| formula | system | method | remark | IR intensity per cell with the field normal to the surface [km/mol] |
|---|---|---|---|---|
| α-cristobalite SiO2(101) with 4.9 single silanols per nm² | band of the rock of CH3 bonded to C (mixed with the wag of CH2 bonded to C and Si; one mode per cell) at the reacting site after the step O-H* + Si(nPr)(OMe)3 → O-Si(nPr)(OMe)2* + MeOH, 1.6 nm² cell | DFT-PBEsol | not checked against measurements; the product may have lower forms | 0.4 |
| bare Si(100), with buckled dimers (p(2×2)) | band of the N-C stretch of CH2 bonded to C and N (mixed with the rock of CH3 bonded to C; the lower in wavenumber of 2 such; 2 modes per cell) at the reacting site after the step Hf(NEtMe)4 → Hf(NEtMe)3* + NEtMe*, 1.2 nm² cell | r2SCAN+rVV10 | not checked against measurements; this method's intensities are noisy on Si and Ge, and weak ones by twofold or more; the product may have lower forms | 5.6 |
| NH2/NH-terminated β-Si3N4(0001) (6.0 NH2 nm⁻², 6.0 NH nm⁻²) | band of the antisymmetric Si-N stretch of NH bonded to two Si (one mode per cell) at the reacting site after the step N-H* + SiMe2(NMe2)2 → N-SiMe2(NMe2)* + HNMe2, cell area 1.5 nm² | rev-vdW-DF2 | not checked against measurements; the product may have lower forms | 120 |